Relaxed structures from a DFT study of CHF3 adsorbed on GaN(0001), with OH on three in four of the top Ga atoms and H2O on the rest

They can include metastable forms and reference structures, such as a clean host or a free molecule. Learned potentials proposed many of the starting structures, and made any amorphous part.

A slab (CF3Ga48H25N48O12), relaxed in r2SCAN+rVV10 with the first 57 atoms held:
137
Lattice="11.0056 0 0 -5.5028 9.5311 0 0 0 29" pbc="T T F"
H 1.828 0.011 5
H -0.904 1.588 5.001
H 1.827 3.166 5.001
H 7.331 3.188 5
H 4.599 4.765 5.001
H 7.33 6.343 5
H 1.828 6.365 5.001
H -0.904 7.942 5.001
H 1.827 9.52 5.001
N 7.339 0.003 6.021
N 4.586 1.588 5.954
N 10.085 1.588 6.021
N 1.836 3.18 6.021
N 7.339 3.174 6.02
N -0.917 4.766 5.954
N 4.582 4.765 6.021
N -3.667 6.357 6.02
N 1.836 6.351 6.021
N -0.921 7.942 6.021
N 4.586 7.942 5.954
N -3.667 9.528 6.02
Ga 3.708 0.068 6.604
Ga 0.917 1.588 6.64
Ga 6.341 1.589 6.604
Ga 3.708 3.109 6.604
Ga -1.795 3.245 6.604
Ga 0.839 4.766 6.604
Ga 6.42 4.765 6.64
Ga -1.795 6.286 6.604
Ga 3.708 6.422 6.604
Ga 0.917 7.942 6.64
Ga 6.342 7.943 6.604
Ga 3.708 9.463 6.603
N 3.668 0 8.56
N 9.171 0 8.56
N 0.917 1.589 8.56
N 6.42 1.589 8.56
N -1.834 3.177 8.56
N 3.668 3.177 8.56
N 0.917 4.766 8.56
N 6.42 4.766 8.56
N -1.834 6.354 8.56
N 3.668 6.354 8.56
N -4.586 7.943 8.56
N 0.917 7.943 8.56
Ga 1.834 0 9.198
Ga 7.337 0 9.198
Ga -0.917 1.589 9.198
Ga 4.586 1.589 9.198
Ga 1.834 3.177 9.198
Ga 7.337 3.177 9.198
Ga -0.917 4.766 9.198
Ga 4.586 4.766 9.198
Ga -3.668 6.354 9.198
Ga 1.834 6.354 9.198
Ga -0.917 7.943 9.198
Ga 4.586 7.943 9.198
N -0.911 1.599 11.131
N 1.835 3.172 11.142
N 7.337 3.167 11.147
N -0.918 4.774 11.141
N 4.586 4.769 11.143
N 7.337 6.343 11.135
N 1.828 6.356 11.142
N -0.913 7.939 11.145
N 4.582 7.954 11.133
N -3.663 9.527 11.128
N 4.594 1.592 11.153
N 1.822 9.529 11.152
Ga 9.167 0.02 11.771
Ga 0.92 1.574 11.779
Ga 6.421 1.587 11.832
Ga -1.828 3.187 11.793
Ga 3.67 3.176 11.784
Ga 0.913 4.763 11.786
Ga 6.425 4.755 11.786
Ga -1.839 6.356 11.804
Ga 3.664 6.367 11.766
Ga -4.582 7.937 11.76
Ga 0.913 7.937 11.816
Ga -1.831 9.529 11.788
N 3.671 0 13.716
N 9.177 0.036 13.705
N 0.934 1.561 13.711
N -1.821 3.192 13.725
N 3.668 3.192 13.748
N 6.412 4.745 13.725
N 0.92 4.752 13.73
N 3.674 6.387 13.713
N 6.417 7.934 13.689
N 6.423 1.582 13.811
N -1.86 6.355 13.75
N 0.914 7.92 13.771
Ga 1.823 3.16 14.304
Ga 4.587 4.785 14.287
Ga 4.598 7.98 14.264
Ga -0.897 1.617 14.364
Ga 4.567 1.582 14.401
Ga 7.363 3.186 14.418
Ga -0.918 4.774 14.409
Ga 1.844 6.332 14.386
Ga 7.308 6.347 14.367
Ga -0.939 7.944 14.395
Ga -3.656 9.504 14.369
Ga 1.854 9.508 14.395
O -0.587 1.729 16.174
O 4.207 1.669 16.208
O 1.872 2.858 16.221
O 7.611 3.341 16.224
O 4.508 5.015 16.206
O -0.627 5.068 16.195
O 2.169 6.086 16.188
O 6.911 6.176 16.176
O -1.052 8.18 16.213
O 4.563 8.222 16.201
O -3.831 9.244 16.186
O 2.265 9.363 16.192
H 2.703 2.308 16.417
H 3.616 5.481 16.4
H 5.296 5.576 16.447
H 3.681 8.719 16.387
H 1.038 2.361 16.456
H 7.343 4.225 16.52
H 5.337 8.766 16.479
H -2.961 9.01 16.546
H 4.381 0.821 16.641
H 1.419 5.626 16.597
H -3.927 7.01 16.634
H 9.638 2.037 16.655
H -1.277 4.608 16.738
H -0.885 7.338 16.66
H 1.57 8.965 16.731
H 6.575 2.064 17.582
F 5.877 0.361 18.424
C 6.508 1.556 18.544
F 7.73 1.314 19.042
F 5.828 2.279 19.441

A slab (CF3Ga48H25N48O12), relaxed in r2SCAN+rVV10 with the first 57 atoms held:
137
Lattice="11.0056 0 0 -5.5028 9.5311 0 0 0 29" pbc="T T F"
H 1.828 0.011 5
H -0.904 1.588 5.001
H 1.827 3.166 5.001
H 7.331 3.188 5
H 4.599 4.765 5.001
H 7.33 6.343 5
H 1.828 6.365 5.001
H -0.904 7.942 5.001
H 1.827 9.52 5.001
N 7.339 0.003 6.021
N 4.586 1.588 5.954
N 10.085 1.588 6.021
N 1.836 3.18 6.021
N 7.339 3.174 6.02
N -0.917 4.766 5.954
N 4.582 4.765 6.021
N -3.667 6.357 6.02
N 1.836 6.351 6.021
N -0.921 7.942 6.021
N 4.586 7.942 5.954
N -3.667 9.528 6.02
Ga 3.708 0.068 6.604
Ga 0.917 1.588 6.64
Ga 6.341 1.589 6.604
Ga 3.708 3.109 6.604
Ga -1.795 3.245 6.604
Ga 0.839 4.766 6.604
Ga 6.42 4.765 6.64
Ga -1.795 6.286 6.604
Ga 3.708 6.422 6.604
Ga 0.917 7.942 6.64
Ga 6.342 7.943 6.604
Ga 3.708 9.463 6.603
N 3.668 0 8.56
N 9.171 0 8.56
N 0.917 1.589 8.56
N 6.42 1.589 8.56
N -1.834 3.177 8.56
N 3.668 3.177 8.56
N 0.917 4.766 8.56
N 6.42 4.766 8.56
N -1.834 6.354 8.56
N 3.668 6.354 8.56
N -4.586 7.943 8.56
N 0.917 7.943 8.56
Ga 1.834 0 9.198
Ga 7.337 0 9.198
Ga -0.917 1.589 9.198
Ga 4.586 1.589 9.198
Ga 1.834 3.177 9.198
Ga 7.337 3.177 9.198
Ga -0.917 4.766 9.198
Ga 4.586 4.766 9.198
Ga -3.668 6.354 9.198
Ga 1.834 6.354 9.198
Ga -0.917 7.943 9.198
Ga 4.586 7.943 9.198
N -0.912 1.6 11.131
N 1.836 3.173 11.143
N 7.336 3.163 11.144
N -0.917 4.776 11.14
N 4.586 4.769 11.143
N 7.338 6.34 11.133
N 1.828 6.357 11.142
N -0.912 7.941 11.145
N 4.585 7.955 11.136
N -3.666 9.524 11.13
N 4.589 1.591 11.154
N 1.823 9.529 11.151
Ga 9.167 0.021 11.772
Ga 0.919 1.574 11.775
Ga 6.417 1.584 11.826
Ga -1.83 3.19 11.788
Ga 3.67 3.178 11.786
Ga 0.912 4.765 11.786
Ga 6.427 4.752 11.784
Ga -1.839 6.358 11.805
Ga 3.665 6.369 11.765
Ga -4.58 7.93 11.768
Ga 0.914 7.939 11.818
Ga -1.835 9.528 11.79
N 9.177 0.04 13.707
N 0.932 1.564 13.705
N -1.826 3.201 13.72
N 6.42 4.731 13.719
N 0.92 4.755 13.732
N -1.856 6.359 13.748
N 3.676 6.388 13.711
N 6.423 7.917 13.7
N -1.844 9.528 13.722
N 6.41 1.573 13.802
N 3.668 3.197 13.755
N 0.917 7.923 13.773
Ga 1.82 3.163 14.302
Ga 4.597 4.791 14.285
Ga 4.598 7.982 14.269
Ga -0.899 1.623 14.357
Ga 4.556 1.578 14.396
Ga 7.36 3.164 14.401
Ga -0.918 4.779 14.402
Ga 1.847 6.335 14.387
Ga 7.316 6.335 14.389
Ga -0.937 7.945 14.4
Ga -3.669 9.505 14.37
Ga 1.855 9.509 14.407
O 4.197 1.637 16.21
O -0.601 1.801 16.165
O 1.835 2.861 16.222
O 7.661 3.346 16.207
O -0.682 5.072 16.197
O 4.559 5.072 16.203
O 2.182 6.1 16.187
O 6.948 6.226 16.2
O -1.021 8.195 16.215
O 4.671 8.239 16.189
O -3.958 9.363 16.191
O 2.249 9.434 16.204
H 2.625 2.266 16.41
H 0.969 2.391 16.434
H 3.672 5.536 16.401
H 5.364 5.646 16.409
H 5.541 8.737 16.385
H 3.864 8.774 16.436
H 7.342 5.405 16.54
H 4.273 0.739 16.574
H 9.619 2.164 16.596
H 1.437 5.648 16.612
H -3.314 8.746 16.569
H -1.305 4.562 16.727
H -0.94 7.342 16.663
H 1.561 8.998 16.72
H 7.188 2.719 16.766
H 4.677 3.192 17.878
F 6.288 2.239 18.591
C 5.349 3.203 18.734
F 5.987 4.378 18.837
F 4.702 2.974 19.879

A slab (CF3Ga48H25N48O12), relaxed in r2SCAN+rVV10 with the first 57 atoms held:
137
Lattice="11.0056 0 0 -5.5028 9.5311 0 0 0 29" pbc="T T F"
H 1.828 0.011 5
H -0.904 1.588 5.001
H 1.827 3.166 5.001
H 7.331 3.188 5
H 4.599 4.765 5.001
H 7.33 6.343 5
H 1.828 6.365 5.001
H -0.904 7.942 5.001
H 1.827 9.52 5.001
N 7.339 0.003 6.021
N 4.586 1.588 5.954
N 10.085 1.588 6.021
N 1.836 3.18 6.021
N 7.339 3.174 6.02
N -0.917 4.766 5.954
N 4.582 4.765 6.021
N -3.667 6.357 6.02
N 1.836 6.351 6.021
N -0.921 7.942 6.021
N 4.586 7.942 5.954
N -3.667 9.528 6.02
Ga 3.708 0.068 6.604
Ga 0.917 1.588 6.64
Ga 6.341 1.589 6.604
Ga 3.708 3.109 6.604
Ga -1.795 3.245 6.604
Ga 0.839 4.766 6.604
Ga 6.42 4.765 6.64
Ga -1.795 6.286 6.604
Ga 3.708 6.422 6.604
Ga 0.917 7.942 6.64
Ga 6.342 7.943 6.604
Ga 3.708 9.463 6.603
N 3.668 0 8.56
N 9.171 0 8.56
N 0.917 1.589 8.56
N 6.42 1.589 8.56
N -1.834 3.177 8.56
N 3.668 3.177 8.56
N 0.917 4.766 8.56
N 6.42 4.766 8.56
N -1.834 6.354 8.56
N 3.668 6.354 8.56
N -4.586 7.943 8.56
N 0.917 7.943 8.56
Ga 1.834 0 9.198
Ga 7.337 0 9.198
Ga -0.917 1.589 9.198
Ga 4.586 1.589 9.198
Ga 1.834 3.177 9.198
Ga 7.337 3.177 9.198
Ga -0.917 4.766 9.198
Ga 4.586 4.766 9.198
Ga -3.668 6.354 9.198
Ga 1.834 6.354 9.198
Ga -0.917 7.943 9.198
Ga 4.586 7.943 9.198
N -0.913 1.603 11.132
N 4.582 1.592 11.146
N 1.835 3.176 11.147
N 7.334 3.164 11.139
N -0.915 4.771 11.144
N 4.589 4.771 11.143
N 7.339 6.341 11.133
N -0.907 7.945 11.146
N 4.586 7.952 11.134
N -3.669 9.526 11.131
N 1.826 9.522 11.147
N 1.826 6.356 11.151
Ga 9.171 0.019 11.768
Ga 0.917 1.578 11.779
Ga 6.414 1.578 11.804
Ga -1.837 3.188 11.791
Ga 3.672 3.18 11.785
Ga 0.912 4.764 11.802
Ga 6.43 4.752 11.784
Ga -1.833 6.36 11.794
Ga 3.665 6.367 11.769
Ga -4.58 7.931 11.768
Ga 0.916 7.94 11.834
Ga -1.837 9.529 11.788
N 3.655 0.002 13.72
N 9.185 0.037 13.698
N 0.927 1.571 13.712
N -1.845 3.197 13.727
N 6.429 4.737 13.723
N -1.843 6.365 13.728
N 3.678 6.386 13.715
N 6.425 7.917 13.702
N 6.401 1.565 13.753
N 3.675 3.203 13.752
N 0.915 4.752 13.763
N 0.923 7.93 13.802
Ga 1.831 3.158 14.312
Ga 4.604 4.796 14.287
Ga 4.598 7.983 14.269
Ga 7.358 0 14.404
Ga -0.904 1.625 14.365
Ga 4.567 1.577 14.379
Ga 7.34 3.151 14.393
Ga -0.94 4.781 14.398
Ga 1.851 6.335 14.413
Ga 7.341 6.34 14.37
Ga -0.942 7.951 14.409
Ga -3.671 9.509 14.367
O 7.726 0.019 16.211
O 4.269 1.679 16.204
O -0.626 1.922 16.162
O 1.959 2.856 16.229
O 7.498 2.952 16.218
O 4.727 5.065 16.2
O -0.984 5.161 16.19
O 2.3 6.154 16.187
O 7.023 6.241 16.194
O -1.183 8.165 16.209
O 4.693 8.284 16.186
O -3.969 9.406 16.19
H 2.821 2.323 16.392
H 5.594 5.587 16.383
H 3.909 8.839 16.442
H 5.581 8.771 16.367
H 7.633 0.94 16.509
H 1.17 2.325 16.499
H 3.898 5.556 16.471
H 4.333 0.795 16.601
H 9.556 2.195 16.59
H -3.266 5.747 16.619
H -3.298 8.817 16.57
H 6.648 3.003 16.674
H -0.803 4.397 16.746
H -1.077 7.315 16.661
H 1.569 5.891 16.759
H 1.205 8.366 17.625
F 0.392 6.714 18.462
C 0.932 7.952 18.597
F 0.027 8.718 19.221
F 2.002 7.837 19.393

A slab (CF3Ga48H25N48O12), relaxed in r2SCAN+rVV10 with the first 57 atoms held:
137
Lattice="11.0056 0 0 -5.5028 9.5311 0 0 0 29" pbc="T T F"
H 1.828 0.011 5
H -0.904 1.588 5.001
H 1.827 3.166 5.001
H 7.331 3.188 5
H 4.599 4.765 5.001
H 7.33 6.343 5
H 1.828 6.365 5.001
H -0.904 7.942 5.001
H 1.827 9.52 5.001
N 7.339 0.003 6.021
N 4.586 1.588 5.954
N 10.085 1.588 6.021
N 1.836 3.18 6.021
N 7.339 3.174 6.02
N -0.917 4.766 5.954
N 4.582 4.765 6.021
N -3.667 6.357 6.02
N 1.836 6.351 6.021
N -0.921 7.942 6.021
N 4.586 7.942 5.954
N -3.667 9.528 6.02
Ga 3.708 0.068 6.604
Ga 0.917 1.588 6.64
Ga 6.341 1.589 6.604
Ga 3.708 3.109 6.604
Ga -1.795 3.245 6.604
Ga 0.839 4.766 6.604
Ga 6.42 4.765 6.64
Ga -1.795 6.286 6.604
Ga 3.708 6.422 6.604
Ga 0.917 7.942 6.64
Ga 6.342 7.943 6.604
Ga 3.708 9.463 6.603
N 3.668 0 8.56
N 9.171 0 8.56
N 0.917 1.589 8.56
N 6.42 1.589 8.56
N -1.834 3.177 8.56
N 3.668 3.177 8.56
N 0.917 4.766 8.56
N 6.42 4.766 8.56
N -1.834 6.354 8.56
N 3.668 6.354 8.56
N -4.586 7.943 8.56
N 0.917 7.943 8.56
Ga 1.834 0 9.198
Ga 7.337 0 9.198
Ga -0.917 1.589 9.198
Ga 4.586 1.589 9.198
Ga 1.834 3.177 9.198
Ga 7.337 3.177 9.198
Ga -0.917 4.766 9.198
Ga 4.586 4.766 9.198
Ga -3.668 6.354 9.198
Ga 1.834 6.354 9.198
Ga -0.917 7.943 9.198
Ga 4.586 7.943 9.198
N -0.912 1.601 11.132
N 1.836 3.174 11.143
N 7.337 3.164 11.144
N -0.916 4.775 11.141
N 4.587 4.77 11.143
N 7.339 6.341 11.133
N 1.829 6.357 11.143
N -0.911 7.941 11.145
N 4.585 7.955 11.136
N -3.667 9.524 11.13
N 4.589 1.592 11.153
N 1.824 9.528 11.151
Ga 9.168 0.021 11.772
Ga 0.92 1.575 11.777
Ga 6.417 1.584 11.824
Ga -1.83 3.19 11.79
Ga 3.67 3.179 11.785
Ga 0.913 4.765 11.788
Ga 6.428 4.753 11.784
Ga -1.838 6.358 11.804
Ga 3.665 6.369 11.766
Ga -4.579 7.931 11.768
Ga 0.915 7.939 11.82
Ga -1.835 9.527 11.788
N 9.178 0.041 13.708
N 0.933 1.565 13.707
N -1.827 3.201 13.723
N 6.422 4.733 13.718
N 0.92 4.756 13.734
N -1.854 6.36 13.748
N 3.678 6.388 13.712
N 6.424 7.918 13.7
N -1.843 9.527 13.719
N 6.409 1.573 13.797
N 3.668 3.199 13.752
N 0.919 7.924 13.777
Ga 1.823 3.163 14.305
Ga 4.599 4.79 14.284
Ga 4.598 7.983 14.268
Ga -0.898 1.624 14.36
Ga 4.556 1.578 14.39
Ga 7.357 3.164 14.401
Ga -0.917 4.78 14.404
Ga 1.849 6.335 14.389
Ga 7.319 6.337 14.386
Ga -0.937 7.946 14.401
Ga -3.667 9.507 14.37
Ga 1.855 9.512 14.406
O 4.191 1.642 16.2
O -0.593 1.799 16.166
O 1.859 2.866 16.224
O 7.607 3.336 16.215
O -0.691 5.083 16.198
O 4.577 5.074 16.205
O 2.197 6.102 16.187
O 6.952 6.218 16.199
O -1.033 8.2 16.214
O 4.682 8.243 16.188
O -3.957 9.359 16.19
O 2.256 9.473 16.203
H 2.665 2.284 16.409
H 1.007 2.386 16.45
H 3.694 5.541 16.404
H 5.391 5.65 16.392
H 5.559 8.737 16.379
H 3.883 8.783 16.441
H 7.356 5.398 16.531
H 4.261 0.749 16.576
H 9.621 2.121 16.616
H 1.453 5.658 16.621
H -3.3 8.758 16.572
H 7.215 2.624 16.735
H -1.273 4.535 16.734
H -0.949 7.349 16.666
H 1.561 9.07 16.738
H 4.965 3.295 17.783
F 6.276 1.923 18.448
C 5.301 2.829 18.706
F 4.301 2.182 19.312
F 5.803 3.729 19.559
